Computed values

| formula | space group | system | theory | remark | mean electron effective mass [electron masses] |
|---|---|---|---|---|---|
| ferroelectric LiTaO3 | R3c | -2.4% biaxial strain in the (11-20) plane | DFT (PBEsol) | - | 0.86 |
| ordered Sc₀.₁₂₅Al₀.₈₇₅N | P3m1, #156 | - | DFT (PBEsol) | - | 1.00 |
| beta-silicon tetrabromide | - | +0.75% [001] uniaxial strain | rev-vdW-DF2 | - | 0.61 |
| Ta3VS10 | Amm2 | - | DFT (r2SCAN) | doubtful | 2.14 |
| MgZn₅O₆ (magnesium zinc oxide) | R3, #146 | - | DFT (r2SCAN) | - | 0.23 |
| HfO₈Si₂Sn | P2, #3 | - | mBJ | - | 0.57 |
| ordered Mg₀.₅Zn₀.₅O | R3m, #160 | under biaxial strain of +1.2% in the (0001) plane | PBEsol+D3(BJ) | - | 0.24 |
| Li₃BiSe₃ (lithium bismuth selenide) | R3c, #161 | - | DFT (PBEsol) | doubtful | 0.66 |